With RPBE on r2SCAN+rVV10 geometries, we obtain for a short-circuited Mo(110)/wurtzite Al0.67Sc0.33N(0001)/Mo(110) capacitor (8 cation planes thick, ordered alloy with zigzag chains of the rarer cation, bcc Mo strained to fit the film, abrupt single-domain model, with 1/3 H added for each outermost cation at its top interface, polarized away from the top interface) (remark: the same calculation in HSE06 missed its lab check) a Φn (P pointing away from the interface) of 0.95 eV, an electron injection barrier at the electrode to which the polarization points of 1.25 eV, a hole injection barrier at the electrode from which the polarization points away of 2.01 eV and a p-type Schottky barrier with polarisation pointing towards the interface of 1.71 eV. With LDA on r2SCAN+rVV10 geometries, we obtain for the short-circuited RhAl(001)/wz-Ga0.67Sc0.33N(0001)/RhAl(001) heterostructure with each electrode terminated by its Al plane (8-cation-layer monodomain film, minority cations ordered in zigzag chains, sharp interfaces, CsCl-structure RhAl electrodes strained to the film lattice) (remark: the same calculation in HSE06 missed its lab check) a Φn (P pointing away from the interface) of 0.50 eV, an electron injection barrier at the electrode to which the polarization points of 1.62 eV, a hole injection barrier at the electrode from which the polarization points away of 2.60 eV and a p-type Schottky barrier with polarisation pointing towards the interface of 1.48 eV.